v2-sregTM gives LaZnAl (110) [No. 12] (slab thickness = 7.9 Å) a density of states within about 0.2 eV of the Fermi level of 0.821 states/eV per atom.

PBEsol+DMFT gives TiMnAl2 [No. 123] a calculated band gap of 0.0 eV.

DFT-LDA predicts that TaNbCrRu (110) [No. 99] (slab thickness = 10.9 Å) has a density of states within about 0.2 eV of the Fermi level of 1.016 states/eV per atom.

r2SCAN meta-GGA gives a neutral Ga-site vacancy (VGa) (site 4 of 4) in AuGa5Te8 [No. 5] (56-atom simulation cell) a calculated gap between filled and empty levels of 0.000 eV.

GGA-PBEsol gives Hf2CoN2 [No. 139] a volume of 11 Å³/atom.

r2SCAN meta-GGA predicts that SrS3 (100) [No. 113] (slab thickness = 16.6 Å) has an ionization potential of 5.4 eV.

AM05 gives LuScMn2Fe2C4 [No. 5] (remark: doubtful: it includes the strain energy of another functional's geometry) a formation energy of -0.4 eV/atom.

GGA-PBEsol gives MnNb5Ge2 [No. 115] a bulk modulus of 198 GPa.